1. AgBi₂InS₅ (C2/m): DFT-r2SCAN low-frequency dielectric constant 43